r²SCAN predicts that As-doped SnO2 (P42/mnm, 2.08% of Sn sites substituted, 5.7×10²⁰ cm⁻³) (periodic array of neutral dopants, at the undoped r2SCAN lattice, site symmetry mmm) (remark: not checked against measurements) has a mean nearest-neighbour distance of arsenic of 1.896 Å, a smallest interatomic separation between As and its nearest neighbors (NN) of 1.891 Å, a longest bond length around As of 1.905 Å, a deviation of the arsenic position from the ideal site of 0.00 Å and an average nearest-neighbor distance of the replaced atom in the undoped crystal of 2.064 Å. r²SCAN predicts that As-doped ZnSe (F-43m, 6.25% of Se sites substituted, 1.4×10²¹ cm⁻³) (periodic array of neutral dopants, at the undoped r2SCAN lattice, site symmetry -43m) (remark: not checked against measurements) has a mean nearest-neighbour distance of arsenic of 2.391 Å, a deviation of the arsenic position from the ideal site of 0.00 Å and an average nearest-neighbor distance of the replaced atom in the undoped crystal of 2.454 Å.